Calculated properties

According to binary-encounter-Bethe (BEB) theory on G0W0 levels//ωB97X-D3(BJ), gaseous ZrOI (name: iodooxozirconium) (remark: not checked against measurements) has a total electron ionization cross section at 8 eV of 0.153 Å², a total electron ionization cross section at 10 eV of 0.646 Å², a total electron ionization cross section at 12 eV of 2.09 Å², a total electron ionization cross section at 15 eV of 4.58 Å², a total electron ionization cross section at 20 eV of 7.57 Å² and a total electron ionization cross section at 30 eV of 10.9 Å². At the binary-encounter-Bethe (BEB) theory on G0W0 levels//ωB97X-D3(BJ) level, gaseous Ru(NMe2) (name: (dimethylamido)ruthenium) (remark: not checked against measurements) shows a total electron ionization cross section at 8 eV of 0.548 Å², a total electron ionization cross section at 10 eV of 1.95 Å², a total electron ionization cross section at 12 eV of 3.41 Å², a total electron ionization cross section at 15 eV of 5.65 Å², a total electron ionization cross section at 20 eV of 9.36 Å² and a total electron ionization cross section at 30 eV of 14.0 Å². According to binary-encounter-Bethe (BEB) theory on G0W0 levels//ωB97X-D3(BJ), gaseous Ni(CO)3(py) (name: tricarbonyl(pyridine)nickel) (remark: not checked against measurements) has a total electron ionization cross section at 8 eV of 0.149 Å², a total electron ionization cross section at 10 eV of 0.776 Å², a total electron ionization cross section at 12 eV of 1.70 Å², a total electron ionization cross section at 15 eV of 3.45 Å², a total electron ionization cross section at 20 eV of 8.26 Å² and a total electron ionization cross section at 30 eV of 16.2 Å². According to binary-encounter-Bethe (BEB) theory on Hartree-Fock orbitals with an ωB97M-V threshold, gaseous Rh(acac) (name: (acetylacetonato)rhodium) (remark: not checked against measurements; a ground state's spin is unsure; spin-contaminated) has a total electron ionization cross section at 8 eV of 0.142 Å². At the binary-encounter-Bethe (BEB) theory on G0W0 levels//ωB97X-D3(BJ) level, gaseous HfCl(OH) (name: chloro(hydroxo)hafnium) (remark: not checked against measurements; the spin-orbit correction may lower a closed shell slightly too much) shows a total electron ionization cross section at 8 eV of 0.255 Å², a total electron ionization cross section at 10 eV of 1.04 Å², a total electron ionization cross section at 12 eV of 1.72 Å², a total electron ionization cross section at 15 eV of 3.47 Å², a total electron ionization cross section at 20 eV of 5.95 Å² and a total electron ionization cross section at 30 eV of 8.82 Å². According to binary-encounter-Bethe (BEB) theory on G0W0 levels//ωB97X-D3(BJ), gaseous Mo(CO)3(CNMe) (name: tricarbonyl(methyl isocyanide)molybdenum) (remark: not checked against measurements) has a total electron ionization cross section at 8 eV of 0.423 Å², a total electron ionization cross section at 10 eV of 1.71 Å², a total electron ionization cross section at 12 eV of 2.84 Å², a total electron ionization cross section at 15 eV of 4.83 Å², a total electron ionization cross section at 20 eV of 9.52 Å² and a total electron ionization cross section at 30 eV of 16.3 Å². At the binary-encounter-Bethe (BEB) theory on G0W0 levels//ωB97X-D3(BJ) level, gaseous Cr(CO)4(CNMe) (name: tetracarbonyl(methyl isocyanide)chromium) (remark: not checked against measurements) shows a total electron ionization cross section at 8 eV of 0.294 Å², a total electron ionization cross section at 10 eV of 1.06 Å², a total electron ionization cross section at 12 eV of 1.76 Å², a total electron ionization cross section at 15 eV of 3.16 Å², a total electron ionization cross section at 20 eV of 7.61 Å² and a total electron ionization cross section at 30 eV of 14.8 Å². According to binary-encounter-Bethe (BEB) theory on Hartree-Fock orbitals with an ωB97M-V threshold, gaseous RuMe3 (name: trimethylruthenium) (remark: not checked against measurements) has a total electron ionization cross section at 8 eV of 0.0687 Å², a total electron ionization cross section at 10 eV of 0.463 Å², a total electron ionization cross section at 12 eV of 1.15 Å² and a total electron ionization cross section at 15 eV of 2.78 Å². According to binary-encounter-Bethe (BEB) theory on G0W0 levels//ωB97X-D3(BJ), gaseous Ru(OH) (name: hydroxoruthenium) (remark: not checked against measurements) has a total electron ionization cross section at 8 eV of 0.0959 Å², a total electron ionization cross section at 10 eV of 0.802 Å², a total electron ionization cross section at 12 eV of 1.81 Å², a total electron ionization cross section at 15 eV of 3.34 Å², a total electron ionization cross section at 20 eV of 5.44 Å² and a total electron ionization cross section at 30 eV of 7.88 Å². According to binary-encounter-Bethe (BEB) theory on G0W0 levels//ωB97X-D3(BJ), gaseous As(vinyl)2 (name: divinylarsenic) (remark: not checked against measurements) has a total electron ionization cross section at 8 eV of 0.0725 Å², a total electron ionization cross section at 10 eV of 0.431 Å², a total electron ionization cross section at 12 eV of 1.43 Å², a total electron ionization cross section at 15 eV of 3.37 Å², a total electron ionization cross section at 20 eV of 6.66 Å² and a total electron ionization cross section at 30 eV of 11.2 Å². At the binary-encounter-Bethe (BEB) theory on G0W0 levels//ωB97X-D3(BJ) level, gaseous Y(NH2) (name: amidoyttrium) (remark: not checked against measurements) shows a total electron ionization cross section at 8 eV of 1.80 Å², a total electron ionization cross section at 10 eV of 3.27 Å², a total electron ionization cross section at 12 eV of 4.55 Å², a total electron ionization cross section at 15 eV of 6.04 Å², a total electron ionization cross section at 20 eV of 7.74 Å² and a total electron ionization cross section at 30 eV of 9.23 Å². At the binary-encounter-Bethe (BEB) theory on Hartree-Fock orbitals with an ωB97M-V threshold level, gaseous Ru(CO)(tBu-dad) (name: carbonyl(1,4-di-tert-butyl-1,4-diazabutadiene)ruthenium) (remark: not checked against measurements; a ground state's spin is unsure) shows a total electron ionization cross section at 8 eV of 0.637 Å², a total electron ionization cross section at 10 eV of 1.51 Å², a total electron ionization cross section at 12 eV of 2.65 Å², a total electron ionization cross section at 15 eV of 5.48 Å², a total electron ionization cross section at 20 eV of 12.9 Å² and a total electron ionization cross section at 30 eV of 24.5 Å².